DFT results

* Y4C2Te in Cmcm, #63: r2SCAN 11 component of the elastic stiffness tensor in Voigt notation 190 GPa, 12 component of the elastic stiffness tensor in Voigt notation 49.6 GPa, 13 component of the elastic stiffness tensor in Voigt notation 49.1 GPa, 22 component of the elastic stiffness tensor in Voigt notation 142 GPa, 23 component of the elastic stiffness tensor in Voigt notation 65.6 GPa, 33 component of the elastic stiffness tensor in Voigt notation 147 GPa
* ordered RhIn0.2Al0.8 in P4/mmm, #123: r2SCAN per-atom electron population of the occupied Rh(4d) states 8.5, normalized first moment of the occupied Rh 4d projected density of states about E_F -3.14 eV, per-atom electron population of the occupied In(5s) states 0.9, normalized first moment of the occupied In 5s projected density of states about E_F -7.08 eV, per-atom electron population of the occupied In(5p) states 2.1, normalized first moment of the occupied In 5p projected density of states about E_F -4.24 eV
* Cu5AgZn2 in Amm2, #38: r2SCAN intraband plasma frequency 8.06 eV, v_F,rms 10.9 ×10⁵ m/s, ρλ 8.67 ×10⁻¹⁶ Ω m², ħω_p,min 7.40 eV, maximum Drude plasma frequency 9.10 eV, electrical resistivity times electron mean free path (ρ·λ) for transport along the best axis 6.95 ×10⁻¹⁶ Ω m²
* MgZrPd2Sb2 in I-42d, #122: r2SCAN conduction-band density-of-states effective mass 2.0 m_e, effective density of states for electrons at T = 300 K 7e+19 cm^-3, gap to the next-higher conduction band 0.00 eV, hole effective mass m_h* 0.35 m_e, valence band DOS mass 0.32 m_e, hole effective density of states (Nv) at 300 K 4.5e+18 cm^-3